First-principles data

Compound & Symmetry & Functional & Remark & Mean electron effective mass [m_e] \\
\hline
Ga2NaLiS4 & #82 & WC & - & 0.32 \\
Na2LiWO3F3 & R3 & HSE06 & - & 2.82 \\
TlKI2 & #160 & HSE06 & - & 0.37 \\
In4AsP3 & #8 & r2SCAN & - & 0.06 \\
ZnMg4O5 & #71 & MS2 & - & 0.33 \\
ZnMnSr2O2Se2 & #8 & PBEsol & doubtful & 0.21 \\
In5PAs4 & I-4 & r2SCAN & doubtful: the gap is so narrow that the bands may be inverted & 0.02 \\
Al4PAsSb2 & Amm2 & LDA & - & 0.17 \\